Computed values

With r2SCAN+SOC, we obtain for orthorhombic HfWSi in Fmmm, No. 69 a ΔHf of -0.44 eV/atom.
With r²SCAN, we obtain for orthorhombic BaSeBr in Immm, No. 71 (-4.5% [010] uniaxial strain) a static dielectric constant κ of 7.0.
With HSE, we obtain for monoclinic Lu₃AlC₂F₄ in Cm, No. 8 a computed minimum vertical band gap of 2.393 eV.
With r2SCAN+D3(BJ), we obtain for 3R-molybdenum(IV) sulfide a computed band gap of 1.01 eV.
With PET-MAD-S 1.6 (machine-learned potential), we obtain for monoclinic TaWRu₄Rh₂ in C2/m, No. 12 a lowest zone-centre optic mode frequency (negative when imaginary) of 62.12 cm^-1.
Calculations on tetragonal Ca₃MgCu₂ in P4/mmm, No. 123 (+0.5% (100) biaxial strain) with LDA (VWN) yield a DOS within ~0.2 eV of EF of 0.844 states/eV per atom.
With PET-OMat-S (machine-learned potential), we obtain for tetragonal Mg₂Sc₆Fe₃Co in I4mm, No. 107 a ΔHf of -0.16 eV/atom.
With r²SCAN, we obtain for rhombohedral Nb₂AlC in R3̄m, No. 166 a DOS within ~0.2 eV of EF of 0.558 states/eV per atom, an average Fermi velocity of 4.215 10⁵ m/s, a direction-averaged Drude plasma frequency of 4.647 eV, an ab-plane unscreened plasma frequency of 4.749 eV, a (ρλ)_avg over directions of 11.70 10⁻¹⁶ Ω m² and an in-plane ρ0 × λ (⊥ c) of 11.08 10⁻¹⁶ Ω m².